IrSn (#164), Cd replacing Sn (Cd_Sn), 1 in 18 by r²SCAN -> a-axis length 3.984 Å, lattice parameter c 5.649 Å, avg. dopant–NN distance (6 neighbors) 2.772 Å, volume change per atom -0.021 %
Hf2Nb2TiC5 (#166), Zr replacing Hf (Zr_Hf), 16.7% Zr by TASK -> density of states within about 0.4 eV of the Fermi energy 0.221 states/eV per atom
ZrSnS4 (#31), ultrathin sheet, 1 layer by HLE17 -> valence band maximum below the vacuum level 8.26 eV
TiV2NiSi2 (#166), (11-20) face, 7.4 Å film by r²SCAN+rVV10 -> vacuum work function 4.07 eV
AuAg (#51), (001) face, 15.0 Å film by HSE06 -> calculated VBM–CBM gap 0.00 eV
Mg2AuAg (#225), (110) face, 11.5 Å film by HSEsol -> calculated VBM–CBM gap 0.00 eV
ZrSe2 (#129) by r²SCAN -> a-axis length 4.301 Å, lattice parameter c 7.077 Å
CdAt2 (#166) by rVV10 -> cell volume per atom 39.7 Å³/atom
W7Ag (#65), (010) face, 4.4 Å film by vdW-DF3-opt1 -> density of states within about 0.2 eV of the Fermi energy 0.860 states/eV per atom
Sc4TiAs5 (#87), neutral As vacancy (V_As) (next to 5 Sc and 1 Ti), 40-atom cell by optB86b-vdW -> density of states within about 0.4 eV of the Fermi energy 0.410 states/eV per atom
ordered Cd0.2Zn0.8S0.4Te0.6 (#8), (010) face, 8.3 Å film by r²SCAN -> calculated Eg (direct) 2.372 eV
IrCo3Ni (#8) by r²SCAN -> longitudinal acoustic velocity (polycrystalline average) 5.708 km/s, polycrystalline transverse sound velocity 3.138 km/s, θD^el 457.9 K